Compound; System; Functional; Remark; Result
AlN(10-10), with one NH2 on each top Al and one H on each top N; "band of the umbrella of CH3 bonded to N (mixed with the antisymmetric deformation of CH3 bonded to N; 6 modes per cell) at the reacting site after the step N-H* + Hf(NMe2)4 → N-Hf(NMe2)3* + HNMe2, 0.9 nm² cell"; DFT-PBEsol; the product may have lower forms; intensity-weighted ⟨ν̃_harm⟩ 1367 cm-1
SiO2/Si(110); mean line of the regular Si atoms inside the Si in a stack; HSE06 ΔSCF; one small model of the interface; BE(Si 2p) from the valence-band edge EV of Si after calibration against a single measured line 99.14 eV
a single W adatom on Ta(110) with Sn in a quarter of its top layer; -; DFT-PBEsol; "the same calculation in r2SCAN+rVV10 missed its lab check on metal adatoms; the added element's arrangement is assumed"; adatom adsorption energy E_ads (gas-phase atom as zero, negative if bound) -6.505 eV
bare Mo(110) versus bare amorphous HfO2; initial uptake of MoO2Cl2 with no inhibitor, precursor partial pressure 10 Pa; transition-state theory on rev-vdW-DF2//r²SCAN+rVV10 (no better than guessing on published processes); "this method missed its lab check on sticking probabilities; first steps on ideal surfaces, not a film's selectivity; one patch of a glass that a learned potential made; this approach missed its lab check on selectivity; uptake on Mo(110) may be too high; uptake on bare HfO2 may be too high"; "log10 of the uptake rate on Mo(110) over that on bare HfO2 (250 °C) 0.0; log10 of the uptake rate on Mo(110) over that on bare HfO2 (400 °C) 0.0"
a-SiO2 (4.1 OH/nm²); "tricarbonyl(trimethylenemethane)ruthenium adsorbed on a full inhibitor layer of butyl(dimethylamino)dimethylsilane (bound by SiMe2(nBu)(NMe2) + H* → SiC6H15* + C2H7N; 2.1 per nm²), less one molecule per cell,, lateral cell area: 1.45 nm²"; transition-state theory on optB88-vdW//r²SCAN+rVV10; "not checked against measurements; one patch of a glass that a learned potential made; the slab has a lower form; with estimated vibrations"; "Arrhenius Ea for molecular desorption at 250 °C 0.76 eV; log10 k_des (k_des in s⁻¹) for desorption of the intact molecule at 150 °C 8.4; log10 k_des (k_des in s⁻¹) for desorption of the intact molecule at 250 °C 10.2; log10 k_des (k_des in s⁻¹) for desorption of the intact molecule at 350 °C 11.4"
dissociation of adsorbed CHCCHCO into CCCHCO* and H* on Si-terminated CoSi2(111); -; harmonic transition-state theory on r²SCAN+rVV10//rev-vdW-DF2; the same calculation in rev-vdW-DF2 missed its lab check on barriers; "log10 k_fwd (s⁻¹) at 200 °C -0.7; log10 k_fwd (s⁻¹) at 300 °C 1.9; log10 k_fwd (s⁻¹) at 400 °C 3.7; common logarithm of the rate constant of the back reaction in s⁻¹ per site, at 300 °C and unit coverages 6.7; common logarithm of the reaction probability per molecule striking the surface from the gas at 300 °C 0.0"
unsupported 8-cation-layer (011) slab cleaved from ferroelectric o-Hf0.5Zr0.5O2 (Pca21); Ps along c, interleaved Hf and Zr atomic layers, double-sided HF adsorption, 1 per side per 37 Å² cell; LDA on r²SCAN+rVV10 geometries; not checked against measurements; bulk energy of the parent phase with respect to monoclinic P21/c bulk 43.3 meV per cation
reaction Ru(acac)2(CO)* → Ru(acac)(CO)* + acac* on Ru(0001); acac: acetylacetonate; optB88-vdW//rev-vdW-DF2; the same calculation in rev-vdW-DF2 missed its lab check; activation energy from the adsorbed reactant 0.45 eV
gaseous Mg(NEtMe)(OH); name: (ethylmethylamido)(hydroxo)magnesium; binary-encounter-Bethe (BEB) theory on Hartree-Fock orbitals with an ωB97M-V threshold; not checked against measurements; "Maxwellian electron-impact ionization rate coefficient at Te = 2 eV 7e-16 m³/s; Maxwellian electron-impact ionization rate coefficient at Te = 3 eV 4.1e-15 m³/s; Maxwellian electron-impact ionization rate coefficient at Te = 5 eV 2.2e-14 m³/s; Maxwellian electron-impact ionization rate coefficient at Te = 10 eV 1.1e-13 m³/s"
aqueous conversion of [Ni(C2H8N2)(OH)(H2O)3]⁺ (octahedral, triplet, ligand bound by 2 amine N) to [Ni(C2H8N2)(OH)(H2O)]⁺ (square planar, singlet, ligand bound by 2 amine N); "balanced by liquid water; ligand, in any protonation state: ethylenediamine"; r²SCAN-D4/SMD//B3LYP-D4 with no outer waters; not checked against measurements; standard Gibbs energy change at 25 °C 30.5 kJ mol⁻¹
gaseous Ta2Br10 in the saturated vapor over solid Ta2Br10; molecular crystal, SG C2/m, 3 f.u./primitive cell; rev-vdW-DF2; "this method missed its lab check on differences between like compounds; melting and decomposition are ignored; this functional's sublimation energies depend on the pseudopotentials"; mole fraction at T(P_vap = 1 Torr) 1.3e-05
a-Al2O3 (7.2 OH/nm²); "C atom (in CH3; bonded to 3 H, and to O of the surface) of reacted CH2 (turned into CH3 (with H from the slab, on O)), adsorption density 0.90 nm⁻²"; HSE06 ΔSCF on r²SCAN+rVV10 geometries; "not checked against measurements; one small patch, and a learned potential made the glass; the surface is metastable, as it has a lower form; other products may be lower"; C 1s XPS peak shift in binding energy, referenced to C with 4 bonded H neighbours in CH4 vapour 0.91 eV